Computed values

Calculations on Ni3PdH (Pm-3m) with PBEsol yield a density of 9.85 g/cm³ and a states at Fermi level of 1.61 per eV per atom.